Simulation summary

crystal; space group; case; method; remark; result
monoclinic CuBSeS; Cc; -; DFT-r2SCAN; signs depend on the cell's orientation; "piezoelectric strain coefficient (d31) 1.4 pC/N; piezoelectric strain coefficient (d32) -1.5 pC/N; piezoelectric strain coefficient (d33) 0.0 pC/N; piezoelectric strain coefficient (d35) 0.8 pC/N"
hexagonal CaCuP; P6_3/mmc; -; DFT-r2SCAN; -; "mean linear thermal expansion (100 K) 7.8 ppm/K; mean linear thermal expansion (200 K) 12.0 ppm/K; mean linear thermal expansion (300 K) 13.3 ppm/K; mean linear thermal expansion (400 K) 13.8 ppm/K; mean linear thermal expansion (500 K) 14.0 ppm/K; mean linear thermal expansion (700 K) 14.3 ppm/K"
Gd2Si2O7; P21/c; -; DFT-r2SCAN; -; "mean phonon frequency (Gd) 136 cm-1; mean phonon frequency (Si) 588 cm-1; mean phonon frequency (O) 477 cm-1"
tetragonal BeCdGe2As4; I-4; 600 K; DFT-r2SCAN; -; "lattice thermal conductivity within one 100 nm grain (a) 3.5 W/(m K); lattice thermal conductivity within one 100 nm grain (b) 3.5 W/(m K); lattice thermal conductivity within one 100 nm grain (c) 2.6 W/(m K)"